Calculated properties

At the TPSS level, LiAuSn2 (space group P-3m1) (ε_[0001] = -0.5%, uniaxial) shows a density of states N(E) averaged over approximately E_F ± 0.2 eV of 0.354 states/eV per atom, a ⟨v_F⟩ of 9.786 10⁵ m/s, an energy relative to the unstrained structure of 0.053 meV atom⁻¹ and a σ (uniaxial, tension positive) of -0.260 GPa.
At the DFT (r2SCAN) level, ordered W0.5Mo0.5 (space group Ama2) (biaxially strained by +0.8% in the (010) plane) shows a density of states N(E) averaged over approximately E_F ± 0.2 eV of 0.371 states/eV per atom, an energy relative to the unstrained structure of 2.897 meV atom⁻¹ and an average in-plane normal stress (+ tensile, − compressive) of 3.749 GPa.
At the DFT (r2SCAN) level, Ca2SnPI3 (space group P4/mmm) (remark: doubtful: the k-mesh, or the interpolation on it, may be too coarse) shows a density of states N(E) averaged over approximately E_F ± 0.2 eV of 0.039 states/eV per atom.
According to PBE+D3(BJ), ordered SrGa1.5Al2.5 (space group P2) (ε_[001] = -1.2%, uniaxial) has a density of states N(E) averaged over approximately E_F ± 0.2 eV of 0.227 states/eV per atom.
At the rSCAN level, FeIr3Ni2Si3 (space group P3m1) shows a density of states N(E) averaged over approximately E_F ± 0.2 eV of 0.478 states/eV per atom, a spin polarisation in the vicinity of the Fermi level of -14.57 % and a largest local magnetic moment (spin contribution) of 2.453 μ_B.
At the PW91 level, TiVGe2 (space group Cmmm) (on the lattice of TiNbGe2) shows a density of states N(E) averaged over approximately E_F ± 0.2 eV of 0.758 states/eV per atom and a ⟨v_F⟩ of 2.872 10⁵ m/s.
According to DFT (r2SCAN), ordered Hf0.75Ti0.25N (space group C2/m) (biaxially strained by +1.5% in the (010) plane) has a density of states N(E) averaged over approximately E_F ± 0.2 eV of 0.372 states/eV per atom.
According to SCAN, indium metal (space group Pm-3m) has a density of states N(E) averaged over approximately E_F ± 0.2 eV of 0.503 states/eV per atom and a ⟨v_F⟩ of 14.33 10⁵ m/s.
According to PBEsol+U, CuGeO2 (space group P4/nmm) (at a pressure of 5 GPa) has a density of states N(E) averaged over approximately E_F ± 0.2 eV of 0.278 states/eV per atom.
According to WC, LiZnH2 (space group P4/mmm) has a density of states N(E) averaged over approximately E_F ± 0.2 eV of 0.154 states/eV per atom and a ⟨v_F⟩ of 9.228 10⁵ m/s.
According to PBE+D3(BJ), ordered TiSe1.5S0.5 (space group Cm) has a density of states N(E) averaged over approximately E_F ± 0.2 eV of 0.259 states/eV per atom.
According to DFT (PBEsol), IrMn (space group P4/mmm) (ε_[110] = -1.5%, uniaxial) has a density of states N(E) averaged over approximately E_F ± 0.2 eV of 0.964 states/eV per atom, a ⟨v_F⟩ of 4.927 10⁵ m/s and a spin polarisation in the vicinity of the Fermi level of 11.65 %.
At the PBEsol+D3(BJ) level, NaCl-type indium monoantimonide shows a density of states N(E) averaged over approximately E_F ± 0.2 eV of 0.582 states/eV per atom and a ⟨v_F⟩ of 10.32 10⁵ m/s.
At the DFT (PBE) level, CaPd2P2 (space group I4/mmm) (biaxially strained by +3% in the (001) plane) shows a density of states N(E) averaged over approximately E_F ± 0.2 eV of 0.347 states/eV per atom.
At the DFT (PBEsol) level, Hf3CN2 (space group P-3m1) (biaxially strained by -0.8% in the (0001) plane) shows a density of states N(E) averaged over approximately E_F ± 0.2 eV of 0.269 states/eV per atom.
At the DFT (r2SCAN) level, In3Te2S (space group P-3m1) (biaxially strained by +0.75% in the (0001) plane) shows a density of states N(E) averaged over approximately E_F ± 0.2 eV of 0.422 states/eV per atom, an energy relative to the unstrained structure of 0.651 meV atom⁻¹ and an average in-plane normal stress (+ tensile, − compressive) of 0.507 GPa.